First-principles data

Q: What does r²SCAN give for the (010) surface plane of yttrium germanide Y$_{3}$Ge$_{8}$ in Immm, orthorhombic?
A: The surface energy is 0.75 J/m2.

Q: What does RPBE give for the (001) surface plane of Pd-Pt-Au compound PdPt$_{4}$Au in C2/m, monoclinic (remark: on (001), next to Au)?
A: The energy of CH4's fragments side by side in RPBE is 1.36 eV.

Task: estimate the r²SCAN result for the nickel zirconium telluride NiZr$_{2}$Te$_{4}$ in Pm, monoclinic (no spin).
Answer: energy of formation -0.93 eV/atom

Q: What does r²SCAN give for the Cs-Au compound CsAu$_{5}$ in P6/mmm, hexagonal?
A: The net moment is 0.00 μB/atom.